Calculated properties

crystal & space group & method & remark & formation energy [eV atom⁻¹] \\
\hline
LaNb2Ru3 & P4/mmm & SevenNet-0 (machine-learned potential) & - & -0.30 \\
VRh & P2/m & r²SCAN & - & -0.43 \\
L12 TaIr$_3$ & - & BLYP & - & -0.69 \\
Mo$_3$Pd & Pm$\bar{3}$n & rSCAN & - & 0.10 \\
RaCd2P2 & P-3m1 & r²SCAN & - & -0.68 \\
SrScTe$_3$ & C2/m & GGA-PBEsol & - & -1.19 \\
CsScSSe & R3m & r²SCAN & - & -1.89 \\
Ga$_3$BP$_3$Sb & P3m1 & r²SCAN & - & -0.09 \\
Mg$_3$Ir$_2$PdIn$_3$ & P$\bar{6}$2m & GGA-PBEsol & - & -0.30 \\
Ta$_3$MoSiP$_3$ & Amm2 & r2SCAN-L & doubtful: it includes the strain energy of another functional's geometry & -0.68 \\
TaPdGe & P$\bar{6}$2m & HSE & doubtful: it includes the strain energy of another functional's geometry & -0.46 \\
ScGeSbTe4 & R3m & LDA & - & -0.50 \\
In$_5$Ga$_3$Sb$_8$ & I$\bar{4}$m2 & PET-OMat-S (machine-learned potential) & - & -0.11 \\
PSCl & P3m1 & HSE06+D3(BJ) & - & -0.19 \\
SbAlPAs & R3m & GGA-PBEsol & - & 0.00 \\
gamma-TaNO & - & HSE & doubtful: it includes the strain energy of another functional's geometry & -2.03 \\